First-principles data

BaSrAgAu in Amm2 was studied in r2SCAN, where its g(E_F) equals 0.67 per eV per atom.